Simulation summary

r²SCAN ΔSCF on r²SCAN+rVV10 geometries gives a Cl atom (in Cl3Hf; bonded to Hf) of the adsorbed product of the step HfCl4 → HfCl3* + Cl* on bare Ta(110) (coverage 0.81 per nm²) (remark: not checked against measurements; the product may have lower forms) an initial-state part of the Cl 2p3/2 shift (relative to Cl bonded to Hf in gaseous HfCl4, after adding the adsorbate-free surface's work function) of -0.21 eV.